Compound  Space group  Method  Energy of mixing from MgSe and MgS in the F-43m structure [meV/atom]
Mg₄Se₃S  P4̄3m  SCAN  5.074